First-principles data

DFT (r2SCAN) predicts that a neutral W-on-Nb antisite in a sheet of NbWS4 (36-atom cell) has a density of states within about 0.4 eV of the Fermi level of 0.351 states/eV per atom.
DFT (PBEsol) gives substitutional zirconium on the hafnium site (ZrHf) (site 2 of 3) in HfTaCN (P1) (1 in 6) a density of states within about 0.4 eV of the Fermi level of 0.256 states/eV per atom.
DFT (r2SCAN) predicts that neutral interstitial helium (He<sub>i</sub>) in fcc metallic rhodium (27-atom cell) has a density of states within about 0.4 eV of the Fermi level of 1.333 states/eV per atom.
DFT-LDA predicts that substitutional sulfur on the antimony site (SSb) in gamma-magnesium silver antimonide (1 in 8) has a density of states within about 0.4 eV of the Fermi level of 0.187 states/eV per atom.
SCAN predicts that Cd substituting for Al in B2 IrAl (Pm-3m) (1 in 16) has a density of states within about 0.4 eV of the Fermi level of 0.159 states/eV per atom.
DFT (PBEsol) gives AuCuInSn (P3m1) a density of states within about 0.4 eV of the Fermi level of 0.341 states/eV per atom.
DFT (r2SCAN) predicts that substitutional indium on the germanium site (InGe) in Sn<sub>2</sub>GeSi (R3m) (25% In) has a density of states within about 0.4 eV of the Fermi level of 0.165 states/eV per atom.
DFT (r2SCAN) predicts that a neutral vacant silicon site (VSi) (site 1 of 6) in ZrTi<sub>3</sub>Si<sub>8</sub> (Cm) (24-atom cell) has a density of states within about 0.4 eV of the Fermi level of 0.313 states/eV per atom.
DFT (PBEsol) gives a neutral N interstitial in IrSi2 (Fm-3m) (48-atom cell) a density of states within about 0.4 eV of the Fermi level of 0.348 states/eV per atom.
GFN1-xTB (tight binding) predicts that a neutral vacant selenium site (VSe) (5-fold site) in Nb<sub>2</sub>Se<sub>3</sub> (P-1) (30-atom cell) has a density of states within about 0.4 eV of the Fermi level of 1.304 states/eV per atom.
TPSS predicts that HfTaB<sub>2</sub> (P4/mmm) has a density of states within about 0.4 eV of the Fermi level of 0.335 states/eV per atom.
rev-vdW-DF2 gives MgZrInC (P-6m2) a density of states within about 0.4 eV of the Fermi level of 0.287 states/eV per atom.
r2SCAN+D3(BJ)-ATM gives HfTi4N5 (R-3m) a density of states within about 0.4 eV of the Fermi level of 0.390 states/eV per atom.
rSCAN predicts that Ta<sub>3</sub>WO<sub>8</sub> (C2/m) has a density of states within about 0.4 eV of the Fermi level of 0.386 states/eV per atom.
optB88-vdW predicts that substitutional tantalum on the niobium site (TaNb) in Nb<sub>6</sub>AlIn (Pm-3) (8.33% Ta) has a density of states within about 0.4 eV of the Fermi level of 1.252 states/eV per atom.
DFT (r2SCAN) gives neutral interstitial nitrogen (N<sub>i</sub>) in FeNiB<sub>2</sub> (C2/m) (24-atom cell) a density of states within about 0.4 eV of the Fermi level of 0.404 states/eV per atom, a spin polarisation near the Fermi level of -11.77 %, a net spin moment of the cell of 6.676 μB and a largest spin moment on one atom of 1.435 μB.
DFT (PBE) gives Hf2TiZr3N4 (Cm) a density of states within about 0.4 eV of the Fermi level of 0.559 states/eV per atom.
DFT (r2SCAN) predicts that neutral platinum on the palladium site (PtPd) (site 3 of 3) in PdPtGe (P1) (27-atom cell) has a density of states within about 0.4 eV of the Fermi level of 0.212 states/eV per atom.
DFT (PBE) predicts that substitutional yttrium on the calcium site (YCa) (next to 1 Ca, 12 Mg and 3 Sr) in SrCa<sub>3</sub>Mg<sub>8</sub> (P3m1) (1 in 9) has a density of states within about 0.4 eV of the Fermi level of 0.724 states/eV per atom.
DFT (PBEsol) gives substitutional indium on the palladium site (InPd) in PdNi (R-3m) (12.5% In) a density of states within about 0.4 eV of the Fermi level of 1.356 states/eV per atom, a spin polarisation near the Fermi level of -54.82 % and a largest spin moment on one atom of 0.708 μB.
DFT (PBE) predicts that a neutral vacant nitrogen site (VN) (site 1 of 4) in CrMoN<sub>2</sub> (P3m1) (32-atom cell) has a density of states within about 0.4 eV of the Fermi level of 0.552 states/eV per atom.
DFT-LDA gives δ-Pd<sub>2</sub>Al<sub>3</sub> (P-3m1) a density of states within about 0.4 eV of the Fermi level of 0.241 states/eV per atom.
DFT (PBEsol) predicts that substitutional aluminum on the arsenic site (AlAs) in Na<sub>2</sub>MnCoAs<sub>2</sub> (P-4m2) (1 in 8) has a density of states within about 0.4 eV of the Fermi level of 0.558 states/eV per atom and a spin polarisation near the Fermi level of -9.67 %.
WC predicts that MnP-type platinum monogermanide(010) surface (5.6 Å film) has a density of states within about 0.4 eV of the Fermi level of 0.487 states/eV per atom.
vdW-DF-C09 gives a neutral Ge-on-Ni antisite in RuNiGe4 (R-3m) (24-atom cell) a density of states within about 0.4 eV of the Fermi level of 0.453 states/eV per atom.
DFT (PBEsol) predicts that SnWS<sub>2</sub>TeSe (P3m1) has a density of states within about 0.4 eV of the Fermi level of 0.249 states/eV per atom.
r2SCAN+rVV10 predicts that VWCrN<sub>3</sub> (P3m1) has a density of states within about 0.4 eV of the Fermi level of 0.637 states/eV per atom.
optB88-vdW predicts that substitutional scandium on the vanadium site (Sc<sub>V</sub>) in rocksalt vanadium(IV) carbide (Fm-3m) (1 in 16) has a density of states within about 0.4 eV of the Fermi level of 0.565 states/eV per atom.
AM05 predicts that substitutional oxygen on the nitrogen site (ON) (next to 5 Mo and 1 W) in WMo<sub>3</sub>N<sub>4</sub> (Fmm2) (1 in 12) has a density of states within about 0.4 eV of the Fermi level of 0.536 states/eV per atom.
DFT (PBEsol) gives a neutral vacant magnesium site (VMg) in Au<sub>3</sub>Mg<sub>2</sub> (P-3m1) (30-atom cell) a density of states within about 0.4 eV of the Fermi level of 0.310 states/eV per atom.
DFT-LDA predicts that Nb<sub>6</sub>CN<sub>2</sub> (P312) has a density of states within about 0.4 eV of the Fermi level of 0.363 states/eV per atom.
DFT (PBEsol) predicts that Fe<sub>3</sub>Cu<sub>3</sub>Al<sub>2</sub> (R-3m) has a density of states within about 0.4 eV of the Fermi level of 0.808 states/eV per atom, a spin polarisation near the Fermi level of -49.45 % and a largest spin moment on one atom of 2.424 μB.